First-principles data

At the DFT (PBEsol) level, V₂ZrCaO₈ in #119 shows a calculated E_gap of 2.49 eV.